Simulation summary

TiCo2Sn2 (Pmmn, no. 59) was studied in DFT (r2SCAN), where its states at Fermi level with spin-orbit coupling equals 0.30 per eV per atom.
NiAs-type CuSn was studied in DFT (r2SCAN), where its states at Fermi level with spin-orbit coupling equals 0.31 per eV per atom.
Hf2S (P-3m1, no. 164) was studied in DFT (r2SCAN), where its states at Fermi level with spin-orbit coupling equals 0.25 per eV per atom and its cohesive energy with spin-orbit coupling equals 6.13 eV/atom.
SnV4Te8 (F-43m) was studied in r²SCAN+rVV10, where its states at Fermi level with spin-orbit coupling equals 0.38 per eV per atom.
Within DFT (r2SCAN), Hf2Rh3Sn2 (R3m, no. 160) is found to have a states at Fermi level with spin-orbit coupling of 0.48 per eV per atom.
La3Au3Al (C2/m, no. 12) was studied in DFT (r2SCAN), where its states at Fermi level with spin-orbit coupling equals 0.80 per eV per atom.
BaSrAuGa (Amm2) was studied in DFT (r2SCAN), where its states at Fermi level with spin-orbit coupling equals 0.78 per eV per atom.
Within DFT (r2SCAN), Sc2Ir6P (Fm-3m, no. 225) is found to have a states at Fermi level with spin-orbit coupling of 0.43 per eV per atom and a cohesive energy with spin-orbit coupling of 6.24 eV/atom.
Within DFT (r2SCAN), Hf3Co6Si2 (Im-3m, no. 229) is found to have a states at Fermi level with spin-orbit coupling of 0.70 per eV per atom and a cohesive energy with spin-orbit coupling of 5.52 eV/atom.
Within DFT (r2SCAN), Pd4PtAu (P4/mmm, no. 123) is found to have a states at Fermi level with spin-orbit coupling of 1.21 per eV per atom.
CaAg2Sn2 (C2/m) was studied in DFT (r2SCAN), where its states at Fermi level with spin-orbit coupling equals 0.34 per eV per atom.
Within DFT (r2SCAN), Ta2Mn3Ir (R-3m) is found to have a states at Fermi level with spin-orbit coupling of 0.84 per eV per atom and a cohesive energy with spin-orbit coupling of 5.50 eV/atom.